transition-state theory on r²SCAN+rVV10 gives the reaction Mo(CO)6 → Mo(CO)5* + CO at a full inhibitor layer of iodoethane (bound by EtI + H* → C2H5* + HI; 4.5 per nm²) on amorphous Al2O3 surface bearing 7.2 OH groups per nm² (lateral cell area 1.11 nm², under 10 Pa of gas) (remark: not checked against measurements; no saddle was found; one patch of a glass that a learned potential made; the products lie above the transition state; the slab has a lower form; with estimated vibrations) a log10(r_net / s⁻¹) per site at 150 °C, competing reactions neglected of -18.3, a log10(r_net / s⁻¹) per site at 250 °C, competing reactions neglected of -14.8 and a log10(r_net / s⁻¹) per site at 350 °C, competing reactions neglected of -12.4.

transition-state theory on optB88-vdW//r²SCAN+rVV10 predicts that the reaction O-H* + Ru(EtCp)2 → O-Ru(EtCp)* + EtCpH (Ru(EtCp)2 = bis(ethylcyclopentadienyl)ruthenium) at a full inhibitor layer of 1,3-dimethylimidazol-2-ylidene (bound by IMe + H* → C5H9N2*; 0.7 per nm²) on amorphous SiO2 surface bearing 4.1 OH groups per nm² (lateral cell area 1.45 nm², under 10 Pa of gas) (remark: not checked against measurements; one patch of a glass that a learned potential made; the product can fall back, so it assumes a further step that takes 1 s; the slab has a lower form; with estimated vibrations) has a log10(r_net / s⁻¹) per site at 150 °C, competing reactions neglected of -13.9, a log10(r_net / s⁻¹) per site at 250 °C, competing reactions neglected of -13.2 and a log10(r_net / s⁻¹) per site at 350 °C, competing reactions neglected of -10.9.